Computed values

With DFT-PBEsol, we obtain for Al2O3 (R3m) (+1.2% biaxial strain in the (10-10) plane) an energy relative to the unstrained cell of 2.745 meV/atom and a mean in-plane stress, positive in tension of 4.034 GPa.

With PET-MAD-S 1.6 (machine-learned potential), we obtain for Cd<sub>4</sub>HgSeTe<sub>4</sub> (No. 82) (-1.2% uniaxial deformation along [110]) an energy relative to the unstrained cell of 0.381 meV/atom and a uniaxial stress, positive in tension of -0.321 GPa.

With DFT-r2SCAN, we obtain for CdZn4S2Te3 (R3m) (+1.6% biaxial strain in the (10-10) plane, other dimensions held) an energy relative to the unstrained cell of 5.262 meV/atom and a mean in-plane stress, positive in tension of 1.949 GPa.

With r²SCAN+D3(BJ)-ATM, we obtain for Al<sub>4</sub>CO<sub>4</sub> (No. 36) ((001) plane strained biaxially by +1%) an energy relative to the unstrained cell of 1.970 meV/atom and a mean in-plane stress, positive in tension of 2.551 GPa.

With DFT-PBEsol, we obtain for full-Heusler NbFe2Al (Fm-3m) (+2% biaxial strain in the (110) plane, other dimensions held) an energy relative to the unstrained cell of 15.38 meV/atom and a mean in-plane stress, positive in tension of 9.909 GPa.

With DFT-PBEsol, we obtain for BaSrAgBi (F-43m) (+4.5% biaxial strain in the (111) plane) an energy relative to the unstrained cell of 24.34 meV/atom and a mean in-plane stress, positive in tension of 2.445 GPa.

Calculations on AcSBr (No. 129) (+1.2% uniaxial deformation along [001]) with vdW-DF2 yield an energy relative to the unstrained cell of 0.942 meV/atom and a uniaxial stress, positive in tension of 0.802 GPa.

With DFT-PBEsol, we obtain for CdP<sub>2</sub> (No. 33) (-1.5% strain along [010], no Poisson relaxation) an energy relative to the unstrained cell of 1.486 meV/atom and a uniaxial stress, positive in tension of -1.397 GPa.

Calculations on Mn3ZnC (Pm-3m) (+2.4% biaxial strain in the (110) plane) with DFT-r2SCAN (remark: doubtful) yield an energy relative to the unstrained cell of 12.09 meV/atom.

With MACE-MPA-0 (machine-learned potential), we obtain for HfZrRu<sub>2</sub>Sb<sub>2</sub> (No. 115) (+2.4% uniaxial deformation along [110]) an energy relative to the unstrained cell of 6.625 meV/atom and a uniaxial stress, positive in tension of 4.139 GPa.

With WC, we obtain for Ga<sub>2</sub>AlN<sub>3</sub> (No. 119) (+1.6% uniaxial deformation along [110]) an energy relative to the unstrained cell of 1.563 meV/atom and a uniaxial stress, positive in tension of 2.848 GPa.

With MS-PBEl, we obtain for Cs<sub>2</sub>ZnF<sub>5</sub> (No. 123) ((001) plane strained biaxially by +2%) an energy relative to the unstrained cell of 0.656 meV/atom and a mean in-plane stress, positive in tension of 0.438 GPa.

With DFT-r2SCAN, we obtain for zinc-blende ZnSe (F-43m) (+2.25% uniaxial strain along [110]) an energy relative to the unstrained cell of 2.832 meV/atom and a uniaxial stress, positive in tension of 1.760 GPa.

Calculations on Rb4SSe (P4/mmm) (-0.5% biaxial strain in the (001) plane) with DFT-PBEsol yield an energy relative to the unstrained cell of 0.227 meV/atom and a mean in-plane stress, positive in tension of -0.160 GPa.

Calculations on WO<sub>3</sub> (No. 113) ((100) plane strained biaxially by -0.75%) with r²SCAN+rVV10 (remark: doubtful: the cells may differ in a second way, such as a distortion that only some of them made, so their differences needn't come from the stated change) yield an energy relative to the unstrained cell of -4.435 meV/atom.

With DFT-PBEsol, we obtain for chalcopyrite AgGaSe<sub>2</sub> (+1.6% uniaxial deformation along [110]) an energy relative to the unstrained cell of 1.084 meV/atom and a uniaxial stress, positive in tension of 0.892 GPa.

With vdW-DF3-opt2, we obtain for CdI2-type SiS2 (P-3m1) (+0.5% uniaxial strain along [11-20]) an energy relative to the unstrained cell of 0.262 meV/atom and a uniaxial stress, positive in tension of 0.927 GPa.

With TM, we obtain for zinc-blende BeTe (+1.5% strain along [001], no Poisson relaxation) an energy relative to the unstrained cell of 1.540 meV/atom and a uniaxial stress, positive in tension of 1.498 GPa.

With DFT-r2SCAN, we obtain for ScInN<sub>2</sub> (No. 12) (+2.4% strain along [001], no Poisson relaxation) an energy relative to the unstrained cell of 7.045 meV/atom and a uniaxial stress, positive in tension of 8.051 GPa.

Calculations on In<sub>2</sub>GaAlSb<sub>3</sub>As (No. 1) ((001) biaxial strain, ε<sub>∥</sub> = +2%, ε<sub>⊥</sub> = 0) with DFT-r2SCAN yield an energy relative to the unstrained cell of 8.552 meV/atom and a mean in-plane stress, positive in tension of 2.164 GPa.

With DFT-r2SCAN, we obtain for CdGaAlSSe<sub>3</sub> (No. 1) ((001) plane strained biaxially by -2%) an energy relative to the unstrained cell of 2.895 meV/atom and a mean in-plane stress, positive in tension of -0.942 GPa.

Calculations on CsRb2KH4 (P4/mmm) (-4.5% biaxial strain in the (001) plane, other dimensions held) with revTPSS yield an energy relative to the unstrained cell of 13.23 meV/atom and a mean in-plane stress, positive in tension of -1.806 GPa.

With DFT-r2SCAN, we obtain for CuInGeS<sub>4</sub> (No. 82) ((100) plane strained biaxially by +2%) an energy relative to the unstrained cell of 3.671 meV/atom and a mean in-plane stress, positive in tension of 1.286 GPa.

Calculations on Ca<sub>2</sub>Si (No. 225) (+4.5% uniaxial deformation along [001]) with DFT (LDA) yield an energy relative to the unstrained cell of 14.40 meV/atom and a uniaxial stress, positive in tension of 3.616 GPa.